Compound & Case & Theory & Remark & Result \\
\hline
pristine p(2×2)-reconstructed Si(100) with buckled dimers & Cl atom (in Cl5Si2; bonded to Si; Cl-Si 2.07 Å; one of 4 alike) of reacted Si2Cl6 (split into Cl5Si2 (on Si) and Cl (on Si)), surface coverage 0.85 nm⁻² & r2SCAN ΔSCF on r2SCAN+rVV10 geometries & its lab check passed, but had no case like this; other products may be lower & Cl 2p3/2 binding energy (referenced to the vacuum level of the adsorbate-free surface, calibrated to one measured line) 204.81 eV \\
clean Ir(111) & Cl atom (bonded to 3 Ir of the surface; one of 2 alike) of the adsorbed product of the step MoO2Cl* → MoO2* + Cl* (earlier: MoO2Cl2 dissociates at its bond to Cl), surface coverage 0.98 nm⁻² & RPBE ΔSCF on r2SCAN+rVV10 geometries & its lab check passed, but had no case like this; the product may have lower forms & Cl 2p3/2 binding energy (referenced to the Fermi level, calibrated to one measured line) 198.80 eV \\
clean Ru(0001) & Cl atom (in Cl3Ti; bonded to Ti, and to Ru of the surface; one of 2 alike) of the adsorbed product of the step TiCl4 → TiCl3* + Cl*, surface coverage 0.99 nm⁻² & PBEsol ΔSCF on r2SCAN+rVV10 geometries & its lab check passed, but had no case like this; the product may have lower forms & Cl 2p3/2 binding energy (referenced to the Fermi level, calibrated to one measured line) 198.74 eV \\
amorphous SiO2 with 4.1 OH per nm² & Cl atom (in BCl2; bonded to B; one of 2 alike) of the adsorbed product of the step O-H* + BCl3 → O-BCl2* + HCl, coverage 0.69 per nm² & HSE06 ΔSCF on r2SCAN+rVV10 geometries & its lab check passed, but had no case like this; one small patch, and a learned potential made the glass; the surface is metastable, as it has a lower form; the product may have lower forms & Cl 2p3/2 binding energy (referenced to the vacuum level of the adsorbate-free surface, calibrated to one measured line) 206.15 eV \\
clean α-Al$_2$O$_3$(0001) & Cl atom (bonded to Ti, and to Al of the surface; Cl-Ti 2.47 Å, Cl-surface Al 2.27 Å) of intact adsorbed TiCl4, surface coverage 0.73 nm⁻² & PBEsol ΔSCF on r2SCAN+rVV10 geometries & its lab check passed, but had no case like this; partly dissociated, with a bond stretched by over 18% & Cl 2p3/2 binding energy (referenced to the vacuum level of the adsorbate-free surface, calibrated to one measured line) 204.82 eV \\
hydroxylated ($\bar{1}$11) face of monoclinic-phase HfO$_2$ bearing 2.3 terminal and 2.3 bridging OH groups per square nanometer & Cl atom (in C3H7Cl2Si; bonded to Si; accepting an H bond from O) of reacted Si(nPr)Cl3 (split into C3H7Cl2Si (on Hf and O) and Cl (on Hf)), surface coverage 0.76 nm⁻² & HSE06 ΔSCF on r2SCAN+rVV10 geometries & its lab check passed, but had no case like this; other products may be lower & Cl 2p3/2 binding energy (referenced to the vacuum level of the adsorbate-free surface, calibrated to one measured line) 205.11 eV \\